Computed values

formula	symmetry	method	calculated minimum direct band gap [eV]
SnSSe	C2/m	GW (G₀W₀@PBE)	1.556